Computed values

Compound, Case, Theory, Remark, Result
single Nb atom adsorbed on a two-monolayer pseudomorphic Nb film on W(110), -, PBEsol, the same calculation in r2SCAN+rVV10 missed its lab check on metal adatoms; functionals disagree on its spin; the added element's arrangement is assumed, adsorption energy relative to the free atom (negative = bound) -5.644 eV
"supported Mo2 cluster on CH₃-modified SiO₂(101) (α-cristobalite phase, Si-CH₃ density 4.9 nm⁻²)", -, r2SCAN+rVV10, "this method missed its lab check; reactions weren't searched for, so a lower one may exist", energy of the surface-bond-breaking configuration relative to the lowest-energy intact configuration -0.14 eV
polar o-Hf₀.₅Zr₀.₅O₂ with 6.25% of the cations replaced by Cd and 3.12% of the O sites left vacant as compensation, "zero stress, single Hf₁₅Zr₁₅Cd₂O₆₂ SQS, single domain, axis 1 ∥ long axis, axis 3 ∥ P (fluorite reference)", PBEsol, not checked against measurements, e33 -1.09 C/m²; e31 -1.05 C/m²; e32 -1.42 C/m²; e15 -0.10 C/m²; e24 0.60 C/m²
"t-Hf₀.₅Zr₀.₅O₂ (101) slab in vacuum (P42/nmc, 4 cation layers)", "indexing cell: 3.6 × 3.6 × 5.2 Å, cation order: alternating Hf/Zr planes, adsorbates: none", r2SCAN on r2SCAN+rVV10 geometries, not checked against measurements, E_surf (mean of both faces) 1.3 J/m^2; energy difference E − Em (m: bulk monoclinic P21/c phase) 561.9 meV per cation; E(parent bulk) − E(monoclinic P21/c bulk) 114.1 meV per cation; abs. face-to-face vacuum-level offset 0.03 eV